crystal & symmetry & system & functional & remark & result & measured \\
\hline
B$_2$Al$_3$P$_4$As & R3m, No. 160 & germanium substitutional on phosphorus (site 2 of 4), substitution level 1/16 & r²SCAN & doubtful & energy of substitution 0.9 eV & - \\
Sb$_4$SSe$_2$Te$_3$ & Cm, No. 8 & atomically thin sheet, thickness of 2 layers & PBE+D3(BJ) & doubtful & IP 4.4 eV & - \\
ordered Sn$_{0.2}$Si$_{0.8}$C & P3m1, No. 156 & neutral vacant silicon site (site 3 of 4), 30-site supercell & LAK & doubtful: the moment doesn't fit the electron count, so bands are partly filled on this k-mesh & total spin moment m$_s$ of the cell 2.642 Bohr magnetons; highest spin moment of any atom 0.417 Bohr magnetons & - \\
HfSSe & P2/m, No. 10 & niobium substitutional on hafnium (next to 4 S and 2 Se), (100) biaxial strain ε = -3% ({0001} in hexagonal indices), substitution fraction 1/8 & PBE+D3(BJ) & doubtful & total spin moment m$_s$ of the cell 0.327 Bohr magnetons; highest spin moment of any atom 0.113 Bohr magnetons & - \\
Mn2GaB & Pmn21 & (010) surface, 12.9 Å film & GGA-PBEsol & - & E$_{vac}$ − E$_F$ 4.5 eV & - \\
hafnium(IV) selenide(001) slab & P2$_1$/c, No. 14 & 16.2 Å thick & GGA-PBEsol & - & IP 5.4 eV & - \\
SnS2 & Fd-3m & - & GGA-PBE & - & longitudinal sound velocity v$_l$ (polycrystalline) 4.141 km/s; transverse wave speed c$_T$ in a polycrystalline solid 2.449 km/s; elastic-constant Debye temperature T$_D$ 278.2 K & - \\
RuCoAl2 & P21 & (001) surface, 9.3 Å film & LDA & - & average nearest-neighbor distance 2.399 Å; film thickness t from the outermost nuclear positions 7.715 Å; shortest interatomic distance 2.349 Å & - \\
GaTlSSe & P$\bar{6}$m2, No. 187 & iron substitutional on gallium, substitution level 1/8 & rVV10 & - & lattice constant a 3.937 Å; unit cell dimension c 16.14 Å; average distance from the dopant site to its 4 nearest neighbors 2.372 Å; volumetric strain based on volume per atom -0.947 % & - \\
stannic selenide & - & neutral vacant tin site in a sheet, 36-site supercell & HSE & - & theoretical energy gap between occupied and unoccupied states 0.228 eV; total spin moment m$_s$ of the cell 4 Bohr magnetons; highest spin moment of any atom 0.385 Bohr magnetons & - \\
Al$_2$In$_3$As$_2$Sb$_3$ & Imm2, No. 44 & neutral indium-on-aluminum antisite (next to 2 As and 2 Sb), 30 atoms per supercell, pure elements as reference & optB88-vdW & doubtful: it includes the strain energy of another functional's geometry & formation energy 0.5 eV & - \\
Nb5VN3 & Cm & - & GGA-PBE & - & average DOS within approximately ±0.2 eV of the Fermi level 0.455 states/eV per atom & - \\
Al$_2$InSc$_2$N$_5$ & R$\bar{3}$m, No. 166 & - & AM05 & - & theoretical largest energy gap near the Fermi level 1.364 eV; theoretical energy gap between occupied and unoccupied states 1.364 eV & - \\
Al5P3As2 & R3m & (11-20) surface, 5.9 Å film & GGA-PBE & - & conduction band minimum below the vacuum level 5.1 eV & - \\
MgSiN2 & P3m1 & Cu substituting for Mg, 1 in 9 & GGA-PBEsol & - & total spin moment m$_s$ of the cell 0.999 Bohr magnetons; highest spin moment of any atom 0.348 Bohr magnetons & - \\
LiSrSb & Pnma & (010) surface, 7.1 Å film & PET-OMAD-S (machine-learned potential) & - & surface energy σ 0.7 J/m^2 & - \\
HAlO2 & Cmc21 & neutral H vacancy, 32-atom cell, from the pure elements & MACE-MPA-0 (machine-learned potential) & doubtful: it includes the strain energy of another functional's geometry & formation energy 2.8 eV & - \\
MnSb & P63/mmc & (11-20) surface, 6.0 Å film & GGA-PBEsol & - & average DOS within approximately ±0.2 eV of the Fermi level 0.697 states/eV per atom; spin polarisation of the electronic states near the Fermi level 17.37 %; highest spin moment of any atom 3.429 Bohr magnetons & - \\
Bi$_2$In$_2$Ca$_5$Sr$_3$ & Fmm2, No. 42 & - & r²SCAN & - & mean atomic volume 37 Å3/atom & - \\
ordered Si$_{1.5}$Ge$_{0.5}$C & I$\bar{4}$m2, No. 119 & nitrogen substitutional on carbon, substitution level 1/10 & GGA-PBEsol & - & energy of substitution -0.1 eV & - \\
alpha-cristobalite silicon(IV) oxide(001) slab & - & 8.9 Å thick & Vashishta (force field) & - & surface energy σ 0.3 J/m^2 & SiO2 (amorphous, fused silica): mean surface energy 0.3 J/m² (approximate, solid-vapour) \\
NiFe$_5$ & Cmmm, No. 65 & - & GGA-PBEsol & - & formation energy per atom 0.0 eV atom⁻¹ & - \\
BiRb$_2$K & F$\bar{4}$3m, No. 216 & - & r2SCAN+D3(BJ) & - & CBM effective mass 0.11 m₀ & - \\
HgTiN2 & P3m1 & - & GGA-PBE & doubtful & one-third of the trace of the high-frequency dielectric tensor 9.416; mean long-wavelength refractive index 3.069 & - \\
Al$_5$Co$_2$ & P6$_3$/mmc, No. 194 & neutral vacant cobalt site (12-fold site), 28-site supercell & AM05 & - & average DOS within approximately ±0.4 eV of the Fermi level 0.308 states/eV per atom & - \\
Heusler InCu$_2$Sc(110) slab & Fm$\bar{3}$m, No. 225 & 9.1 Å thick & WC & - & average DOS within approximately ±0.2 eV of the Fermi level 0.618 states/eV per atom & - \\
SiGe3O8 & C2 & - & GGA-PBE & - & one-third of the trace of the high-frequency dielectric tensor 2.709; mean long-wavelength refractive index 1.646 & - \\
Bi$_2$Sb$_2$STe$_5$(010) slab & Cm, No. 8 & 8.5 Å thick & GGA-PBEsol & - & average nearest-neighbor distance 2.750 Å; film thickness t from the outermost nuclear positions 12.26 Å; shortest interatomic distance 2.445 Å & - \\
ordered Hf$_{0.5}$Ti$_{0.5}$O$_2$(100) slab & C2/m, No. 12 & 18.1 Å thick & GGA-PBEsol & - & IP 7.1 eV & - \\
HfSeTe & - & atomically thin sheet & GGA-PBE & - & E$_{vac}$ − E$_F$ 4.7 eV & - \\
GaAl2N3 & Cm & Ti substituting for Ga (site 2 of 2), 1 in 6 & GGA-PBE & - & total spin moment m$_s$ of the cell 0.925 Bohr magnetons; highest spin moment of any atom 0.719 Bohr magnetons & - \\
LaRhSi3 & I4mm & (100) surface, 6.4 Å film & r²SCAN & - & average DOS within approximately ±0.2 eV of the Fermi level 0.389 states/eV per atom & - \\